Calculated properties

At the HSE06 on r²SCAN geometries level, an O atom (bonded to 2 In and 2 Zn; 2.94 Å from the defect) at interstitial H (charge +1; as a hydroxyl; nearest metals Zn at 2.2 Å, Zn at 2.3 Å, In at 2.7 Å, In at 2.8 Å and Zn at 2.9 Å) in non-crystalline In-Zn oxide of metal composition In:Zn = 1:3 (remark: such values missed their lab check; a learned potential made the glass; the sign means little, as η is near 1) shows an electric quadrupole coupling constant C_Q of the O-17 nucleus of -1.84 MHz.
At the transition-state theory on r²SCAN+rVV10 level, the reaction Si-O + NH3 → Si-NH2 + H-O of one molecule with one Si-O bond in borophosphosilicate glass with a 3:2:14 molar ratio of boron to phosphorus to silicon (model composition Si28B6P4O75) (attack at Si in 4-fold O coordination, leaving O attached to 1 P and 1 Si with a bond angle of 151°, at one 1.63 Å bond selected for a low-energy TS) (remark: not checked against measurements; the glass is a bond-switching model; may be several orders of magnitude too high; rough, as the saddle's unstable mode wasn't resolved; no tunnelling or back reaction) shows an intrinsic rate constant at 25 °C with the molecule in place at the bond (log10 of the value in s⁻¹) of 2.4 and a log10 of the reaction rate per bond in s⁻¹ at 25 °C, in equilibrium with the gas at 1 bar of 1.4.
At the optB88-vdW//rev-vdW-DF2 level, the IrF6/HCHO process for Ir, IrF6(g) + 3 HCHO(g) → Ir(s) + 3 CO(g) + 6 HF(g) (remark: this method missed its lab check, putting depositions too far uphill) shows an E_elec(products) − E_elec(reactants) of -4.49 eV, a Gibbs reaction energy at 200 °C, all gases at 1 bar each of -7.99 eV, a Gibbs reaction energy at 300 °C, all gases at 1 bar each of -8.69 eV and a Gibbs reaction energy at 400 °C, all gases at 1 bar each of -9.39 eV.
At the HSE06 + transition-state theory with a kT/h prefactor level, an N vacancy near the interface of SiO2 on GaN(1-100) (3.3 Å into the GaN from interface 1, total charge +2, reaction: H in the N vacancy → the vacancy + H on a nearby anion) (remark: one path at one site in one model; not checked against measurements) shows a log10 k_f (k_f in s⁻¹, ZPE-corrected) at 125 °C of -12.3, a log10 k_f (k_f in s⁻¹, ZPE-corrected) at 400 °C of -1.8, a decadic logarithm of the ZPVE-corrected rate constant of the reverse reaction in s⁻¹ at 125 °C of 0.1 and a decadic logarithm of the ZPVE-corrected rate constant of the reverse reaction in s⁻¹ at 400 °C of 5.6.
At the HSE06 on r²SCAN geometries level, tungsten diffusing interstitially in Ta4N3 (I4/mmm) (atomically ordered alloy) (remark: not checked against measurements; a hybrid on so coarse a k-mesh is unreliable in a metal) shows an E_m in the (001) plane of 2.58 eV.
At the HISS + one-dimensional multiphonon theory with HSE06 coupling level, the indium–vacancy pair (In_Si–V_Si) in diamond cubic silicon (Fd-3m) (net magnetization 0 μB (q = +1), 1 μB (q = 0)) (remark: it has rearranged away from the named sites; other routes probably dominate; such values missed their lab check badly, and real capture can be far faster) shows a direct NMP hole capture cross section, 300 K, charge state 0 of 5.8e-23 cm².
At the RPBE on r²SCAN geometries level, an Mg atom inserted into amorphous Ru37Ta37N26 (relaxation started from the biggest holes in the network, averaged over sites) (remark: the same calculation in r2SCAN missed its lab check; a learned potential made the glass; single hops understate the barrier to diffusion) shows a lowest hopping barrier (single jump) of 1.61 eV and an insertion energy at the transition state of the easiest hop, with respect to bulk Mg of 2.17 eV.
According to transition-state theory on rev-vdW-DF2//r²SCAN+rVV10, tetrakis(dimethylamido)hafnium adsorbed on clean W(110) (cell footprint 1.13 nm²) (remark: this method missed its lab check on desorption) has an Arrhenius E_des for intact molecular desorption at 250 °C of 3.39 eV, a decadic logarithm of the molecular desorption rate constant in s⁻¹ at 150 °C of -16.6, a decadic logarithm of the molecular desorption rate constant in s⁻¹ at 250 °C of -8.8, a decadic logarithm of the molecular desorption rate constant in s⁻¹ at 350 °C of -3.6 and a decadic logarithm of the molecular desorption rate constant in s⁻¹ at 450 °C of 0.1.